Calculated properties

compound; case; method; remark; log stability constant (log₁₀ K) at 25 °C
the aqueous equilibrium [Co(H2O)6]³⁺ + F⁻ ⇌ [CoF(H2O)5]²⁺ + H2O; -; ωB97M-V/C-PCM//B3LYP-D4 with no outer waters; the same calculation in ωB97M-V/SMD missed its lab check; 30.1
[Sn(NH₃)₂(H₂O)₂]²⁺ + NH₃ = [Sn(NH₃)₃(H₂O)₂]²⁺ (aqueous); -; ωB97M-V/C-PCM//B3LYP-D4 with no outer waters; the same calculation in ωB97M-V/SMD missed its lab check; 5.3
binding of the HS⁻ anion to [Cu(H₂O)₆]²⁺ yielding [Cu(HS)(H₂O)₄]⁺ + 2 H₂O in water; ligand, in any protonation state: sulfide; PBE0-D3(BJ)/SMD//B3LYP-D4 with 12 explicit outer waters; "the same calculation in ωB97M-V/SMD missed its lab check; the method's mean absolute error on like measurements is 2.2 log units"; 9.2
binding of the C₂H₃O₂⁻ anion to [Hg(H₂O)₆]²⁺ yielding [Hg(C₂H₃O₂)(H₂O)₃]⁺ + 3 H₂O in water; ligand, in any protonation state: acetate; PBE0-D3(BJ)/SMD//B3LYP-D4 with 12 explicit outer waters; "the same calculation in ωB97M-V/SMD missed its lab check; the method's mean absolute error on like measurements is 2.2 log units; a structure keeps a stray imaginary mode"; 4.2